DFT results

compound, symmetry, functional, remark, result
Hf4Rh7Si6, Im-3m, DFT-r2SCAN, "metallic, and in good metals electrons carry most of the heat", ratio of bulk to shear moduli (K/G) 1.97; longitudinal speed of sound 5.78 km/s; sound velocity vT (shear mode) 3.18 km/s; mean sound velocity vm 3.54 km/s; ΘD 427 K; lower limit of lattice thermal conductivity 1.1 W m⁻¹ K⁻¹
NaInGeS3, P21/m, r²SCAN+rVV10, -, shortest Ge–S bond length 2.39 Å; shortest In–S bond length 2.62 Å; shortest Na–S bond length 2.82 Å